Simulation summary

crystal	case	functional	remark	¹¹⁵In isotropic hyperfine constant [MHz]	axial component of the ¹¹⁵In hyperfine tensor, (A∥ − a$_{iso}$)/2 [MHz]
cubic indium(III) oxide	$\mathrm{Sn_{In}}$-$\mathrm{V_{In}}$, charge -1, spin 1/2, on the In site with 6 O at a mean 2.18 Å and the In site with 6 O at a mean 2.19 Å, about C1 symmetry, nucleus: In with 6 O at 2.12 to 2.23 Å, 4.7 Å from the atom with the most spin	DD-PBE0 on HSE06 geometries	this charge is never the stable one; the isotropic part lacks core polarization	-18.9	1.00